When TaWSi (Pnma) is calculated with r2SCAN, the mean interband ε2 from 800 to 2500 nm is 44.
When Au2BiSb3 (R-3) is calculated with r²SCAN+rVV10, the mean interband ε2 from 800 to 2500 nm is 40.
When ZrTa2Ir9 (P4/mmm) is calculated with r2SCAN, the mean interband ε2 from 800 to 2500 nm is 28.
When NbPd9Bi2 (P4/mmm) is calculated with r2SCAN, the mean interband ε2 from 800 to 2500 nm is 45.
When SrRhAsF (P4/nmm) is calculated with r2SCAN, the mean interband ε2 from 800 to 2500 nm is 5.5.
We ran r2SCAN on Ca3Ni6Sb4As2 (Immm) and found that its mean interband ε2 from 800 to 2500 nm is 23.
We ran r2SCAN on NiAgAu (P4/nmm) and found that its mean interband ε2 from 800 to 2500 nm is 29.
We ran r2SCAN on Sc3RhIn3Ge2 (P-62m) and found that its mean interband ε2 from 800 to 2500 nm is 16.
When Pd12CuZn3 (P4/mmm) is calculated with r2SCAN, the mean interband ε2 from 800 to 2500 nm is 40.
We ran r2SCAN on YZrZn17 (R3m) and found that its mean interband ε2 from 800 to 2500 nm is 44.
We ran r2SCAN on BaIn2Ge (Cmcm) and found that its mean interband ε2 from 800 to 2500 nm is 26.
When La4SiTeSe2 (P2/m) is calculated with r²SCAN+rVV10, the mean interband ε2 from 800 to 2500 nm is 5.9.
We ran r2SCAN on Sc3SiSe2 (Immm) and found that its mean interband ε2 from 800 to 2500 nm is 4.7.
We ran r2SCAN on Hf3CP (Cmcm) and found that its mean interband ε2 from 800 to 2500 nm is 29.
When BaNiPdSn2 (I-4m2) is calculated with r2SCAN, the mean interband ε2 from 800 to 2500 nm is 18.
When SrZn3As3 (P63/m) is calculated with r²SCAN+rVV10, the mean interband ε2 from 800 to 2500 nm is 11.
When YHfAs2 (R-3m) is calculated with r2SCAN, the mean interband ε2 from 800 to 2500 nm is 7.6.
When Ti4Ru5Sn (P4/mmm) is calculated with r2SCAN, the mean interband ε2 from 800 to 2500 nm is 20.
We ran r2SCAN on Hf6Sn2B (P-62m) and found that its mean interband ε2 from 800 to 2500 nm is 26.
When Ti2Ni2Rh2GaAl (P-4m2) is calculated with r2SCAN, the mean interband ε2 from 800 to 2500 nm is 29.
We ran r2SCAN on Ta2WMo2Si3 (Ibam) and found that its mean interband ε2 from 800 to 2500 nm is 55.
We ran r2SCAN on Ti3Co2Ga (P4/mmm) and found that its mean interband ε2 from 800 to 2500 nm is 30.
We ran r2SCAN on Y3ScZn2 (P4/mmm) and found that its mean interband ε2 from 800 to 2500 nm is 25.
We ran r2SCAN on CaRh2In2 (P4/mbm) and found that its mean interband ε2 from 800 to 2500 nm is 22.
We ran r2SCAN on Sc2TiInN (P4/mmm) and found that its mean interband ε2 from 800 to 2500 nm is 16.
We ran r2SCAN on SrMgAuSn2 (I-4m2) and found that its mean interband ε2 from 800 to 2500 nm is 15.
When BaFeSi3 (I4mm) is calculated with r2SCAN, the mean interband ε2 from 800 to 2500 nm is 35.
When Ti5Zn2Sn (I4/mmm) is calculated with r2SCAN, the mean interband ε2 from 800 to 2500 nm is 37.
We ran r2SCAN on ScZnIn2 (Ama2) and found that its mean interband ε2 from 800 to 2500 nm is 47.
We ran r2SCAN on Mn2Ru4GaGe (R-3m) and found that its mean interband ε2 from 800 to 2500 nm is 31.
We ran r2SCAN on Ti4GaSnC2 (P-6m2) and found that its mean interband ε2 from 800 to 2500 nm is 29.
When BaAuSn (Imm2) is calculated with r2SCAN, the mean interband ε2 from 800 to 2500 nm is 18.